[PBEsol ΔSCF on r2SCAN geometries] alpha-Al2O3 in R-3c, Hf on Al's site next to a vacancy of O, charge +1, atom: Al with 5 O at 1.84 to 1.99 Å, 1.9 Å from the defect (remark: such values missed their lab check, which had only other elements): Al 2p BE shift vs. pristine crystal = -0.21 eV
[HSE06 ΔSCF] non-crystalline Al2O3 layer over a non-crystalline InGaZn4O7 underlayer, Al atom (bonded to 3 O at 1.77 to 1.79 Å and 1 N at 1.78 Å; bonded to the added N; 5.1 Å into the amorphous Al2O3 from the interface) at an O vacancy with added N (charge -1; 5.3 Å into the amorphous Al2O3 from the interface) in a stack (remark: atoms' shifts narrowly missed their lab check; one small model of the interface; the frozen core made Al's shifts 12% off in test molecules): EB − ⟨EB⟩ for Al 2p (average taken inside the amorphous Al2O3 without the defect) = -1.09 eV
[r2SCAN ΔSCF] rhombohedral perovskite AlLaO3, complex formed by a Ca-on-La substitution and the O vacancy, charge +1, atom: Al with 5 O at 1.77 to 1.87 Å, 2.1 Å from the defect (remark: such values missed their lab check, which had only other elements): Al 2p BE shift vs. pristine crystal = 0.16 eV, Al 2p initial-state CLS vs. defect-free bulk = 0.17 eV, core-hole screening component of the aluminum 2p XPS chemical shift vs. the defect-free crystal = -0.01 eV